formula, symmetry, functional, result
BaCrB2O6, P-1, r2SCAN+U, electron density of states mass 0.95 m_e; effective density of conduction states at 300 K 2.3e+19 per cm³; distance to the next conduction band of its spin 3.18 eV; distance to the conduction bottom of the other spin 2.20 eV; hole mass 2.9 m_e; hole density of states mass 3.8 m_e
CdMgCaCl6, P-31c, r2SCAN+rVV10, electron density of states mass 0.54 m_e; effective density of conduction states at 300 K 9.9e+18 per cm³; distance to the next conduction band 0.43 eV; hole mass 6.8 m_e; hole density of states mass 11 m_e; effective density of valence states at 300 K 9.1e+20 per cm³
CuTa2O6, P-1, r²SCAN, electron density of states mass 9.3 m_e; effective density of conduction states at 300 K 7.1e+20 per cm³; distance to the next conduction band of its spin 2.07 eV; hole mass 4.1 m_e; hole density of states mass 7.4 m_e; effective density of valence states at 300 K 5.1e+20 per cm³
Na2MgPt2O6, C2/m, r²SCAN, electron density of states mass 3.1 m_e; effective density of conduction states at 300 K 1.4e+20 per cm³; distance to the next conduction band 0.43 eV; hole mass 2.1 m_e; hole density of states mass 2.5 m_e; effective density of valence states at 300 K 1e+20 per cm³
SnBi3Rb3S8, R-3m, r2SCAN+rVV10, electron density of states mass 0.54 m_e; effective density of conduction states at 300 K 9.8e+18 per cm³; distance to the next conduction band 0.52 eV; hole mass 1.8 m_e; hole density of states mass 8.8 m_e; effective density of valence states at 300 K 6.5e+20 per cm³
ZnGdKSe3, Cmcm, r2SCAN+rVV10, electron density of states mass 3.9 m_e; effective density of conduction states at 300 K 1.9e+20 per cm³; distance to the next conduction band of its spin 0.00 eV; hole mass 0.74 m_e; hole density of states mass 1.3 m_e; effective density of valence states at 300 K 3.9e+19 per cm³
CuRbCl2F, I4/mcm, r²SCAN, electron density of states mass 6.1 m_e; effective density of conduction states at 300 K 3.8e+20 per cm³; distance to the next conduction band of its spin 0.00 eV; hole mass 1.2 m_e; hole density of states mass 1.2 m_e; effective density of valence states at 300 K 3.4e+19 per cm³
HfNaKBr6, P-31c, r2SCAN+rVV10, electron density of states mass 10 m_e; effective density of conduction states at 300 K 8.3e+20 per cm³; distance to the next conduction band 0.00 eV; hole mass 7.0 m_e; hole density of states mass 15 m_e; effective density of valence states at 300 K 1.5e+21 per cm³
Bi2Ba6AsN, P2_1/c, r2SCAN+rVV10, electron density of states mass 0.29 m_e; effective density of conduction states at 300 K 3.8e+18 per cm³; distance to the next conduction band 0.03 eV; hole mass 0.98 m_e; hole density of states mass 1.6 m_e; effective density of valence states at 300 K 5.1e+19 per cm³
K6Na2MnW6O24·12H2O, R-3m, r2SCAN+U, electron density of states mass 15 m_e; effective density of conduction states at 300 K 1.5e+21 per cm³; distance to the next conduction band of its spin 0.00 eV; distance to the conduction bottom of the other spin 0.74 eV; hole mass 13 m_e; hole density of states mass 4.1 m_e
Ca3SeF3, R-3, r²SCAN, electron density of states mass 2.3 m_e; effective density of conduction states at 300 K 8.8e+19 per cm³; distance to the next conduction band 0.50 eV; hole mass 5.0 m_e; hole density of states mass 12 m_e; effective density of valence states at 300 K 1.1e+21 per cm³
C24H24N2O8, P-1, r2SCAN+rVV10, electron density of states mass 4.6 m_e; effective density of conduction states at 300 K 2.5e+20 per cm³; distance to the next conduction band 0.43 eV; hole mass 6.3 m_e; hole density of states mass 5.9 m_e; effective density of valence states at 300 K 3.6e+20 per cm³
K2CaSe2O6, R-3m, r²SCAN, electron density of states mass 7.9 m_e; effective density of conduction states at 300 K 5.6e+20 per cm³; distance to the next conduction band 0.32 eV; hole mass 5.4 m_e; hole density of states mass 13 m_e; effective density of valence states at 300 K 1.2e+21 per cm³
GaSr3P3, Cmce, r2SCAN+rVV10, electron density of states mass 0.55 m_e; effective density of conduction states at 300 K 1e+19 per cm³; distance to the next conduction band 0.41 eV; hole mass 0.80 m_e; hole density of states mass 0.94 m_e; effective density of valence states at 300 K 2.3e+19 per cm³
4H-MnBaO2, -, r2SCAN+U, electron density of states mass 0.73 m_e; effective density of conduction states at 300 K 1.6e+19 per cm³; distance to the next conduction band of its spin 0.49 eV; hole mass 21 m_e; hole density of states mass 19 m_e; effective density of valence states at 300 K 2e+21 per cm³
MgScAlO4, Imma, r²SCAN, electron density of states mass 1.1 m_e; effective density of conduction states at 300 K 2.9e+19 per cm³; distance to the next conduction band 0.67 eV; hole mass 2.0 m_e; hole density of states mass 3.5 m_e; effective density of valence states at 300 K 1.6e+20 per cm³
CsCoF6, C2/m, r2SCAN+U, electron density of states mass 26 m_e; effective density of conduction states at 300 K 3.3e+21 per cm³; distance to the next conduction band of its spin 0.06 eV; hole mass 41 m_e; hole density of states mass 21 m_e; effective density of valence states at 300 K 2.5e+21 per cm³
Cs2Pb2O3, I213, r2SCAN+rVV10, electron density of states mass 1.3 m_e; effective density of conduction states at 300 K 3.7e+19 per cm³; distance to the next conduction band 0.00 eV; hole mass 0.43 m_e; hole density of states mass 0.40 m_e; effective density of valence states at 300 K 6.3e+18 per cm³
tetragonal As2O5, -, r²SCAN, electron density of states mass 0.40 m_e; effective density of conduction states at 300 K 6.3e+18 per cm³; distance to the next conduction band 2.00 eV; hole mass 5.1 m_e; hole density of states mass 4.5 m_e; effective density of valence states at 300 K 2.4e+20 per cm³
ScPdCsCl6, P312, r2SCAN+rVV10, electron density of states mass 8.8 m_e; effective density of conduction states at 300 K 6.5e+20 per cm³; distance to the next conduction band of its spin 0.01 eV; distance to the conduction bottom of the other spin 1.72 eV; hole mass 11 m_e; hole density of states mass 8.8 m_e
PuTl2Li2Se4, C2/m, r2SCAN+rVV10, electron density of states mass 6.1 m_e; effective density of conduction states at 300 K 3.8e+20 per cm³; distance to the next conduction band of its spin 0.08 eV; hole mass 0.97 m_e; hole density of states mass 1.2 m_e; effective density of valence states at 300 K 3.3e+19 per cm³
VMnSbO6, Pbcn, r2SCAN+U, electron density of states mass 0.86 m_e; effective density of conduction states at 300 K 2e+19 per cm³; distance to the next conduction band of its spin 0.00 eV; distance to the conduction bottom of the other spin 0.45 eV; hole mass 2.5 m_e; hole density of states mass 4.1 m_e
Sn2InNaBr8, P2/m, r2SCAN+rVV10, electron density of states mass 2.4 m_e; effective density of conduction states at 300 K 9.2e+19 per cm³; distance to the next conduction band 1.43 eV; hole mass 0.78 m_e; hole density of states mass 1.1 m_e; effective density of valence states at 300 K 3e+19 per cm³
CaCrP2O8, P-3, r2SCAN+U, electron density of states mass 1.7 m_e; effective density of conduction states at 300 K 5.5e+19 per cm³; distance to the next conduction band of its spin 3.06 eV; distance to the conduction bottom of the other spin 2.01 eV; hole mass 4.2 m_e; hole density of states mass 8.6 m_e
BaP2S6, C2/c, r2SCAN+rVV10, electron density of states mass 2.9 m_e; effective density of conduction states at 300 K 1.2e+20 per cm³; distance to the next conduction band 0.02 eV; hole mass 1.9 m_e; hole density of states mass 2.4 m_e; effective density of valence states at 300 K 9.3e+19 per cm³
Ag2Mg3As3O12, C2/c, r²SCAN, electron density of states mass 15 m_e; effective density of conduction states at 300 K 1.4e+21 per cm³; distance to the next conduction band of its spin 1.69 eV; hole mass 5.5 m_e; hole density of states mass 6.7 m_e; effective density of valence states at 300 K 4.3e+20 per cm³
In2ScLiCl6, Fm-3m, r2SCAN+rVV10, electron density of states mass 9.0 m_e; effective density of conduction states at 300 K 6.8e+20 per cm³; distance to the next conduction band 0.00 eV; hole mass 0.90 m_e; hole density of states mass 2.2 m_e; effective density of valence states at 300 K 8.2e+19 per cm³
PdLu2O4, Cmce, r²SCAN, electron density of states mass 4.6 m_e; effective density of conduction states at 300 K 2.5e+20 per cm³; distance to the next conduction band 3.00 eV; hole mass 2.5 m_e; hole density of states mass 14 m_e; effective density of valence states at 300 K 1.3e+21 per cm³
VH2Cl6, C2, r2SCAN+U+rVV10, electron density of states mass 6.5 m_e; effective density of conduction states at 300 K 4.2e+20 per cm³; distance to the next conduction band of its spin 0.04 eV; distance to the conduction bottom of the other spin 0.89 eV; hole mass 7.4 m_e; hole density of states mass 6.1 m_e
C13H10N2O4, P-1, r2SCAN+rVV10, electron density of states mass 4.3 m_e; effective density of conduction states at 300 K 2.2e+20 per cm³; distance to the next conduction band 0.28 eV; hole mass 5.8 m_e; hole density of states mass 7.2 m_e; effective density of valence states at 300 K 4.9e+20 per cm³
HgCeRbSe3, Cmcm, r2SCAN+rVV10, electron density of states mass 0.28 m_e; effective density of conduction states at 300 K 3.8e+18 per cm³; distance to the next conduction band of its spin 0.58 eV; hole density of states mass 23 m_e; effective density of valence states at 300 K 2.7e+21 per cm³; distance to the next valence band of its spin 1.28 eV
HgCsF4, C2/c, r²SCAN, electron density of states mass 13 m_e; effective density of conduction states at 300 K 1.2e+21 per cm³; distance to the next conduction band of its spin 0.00 eV; hole mass 7.0 m_e; hole density of states mass 12 m_e; effective density of valence states at 300 K 1.1e+21 per cm³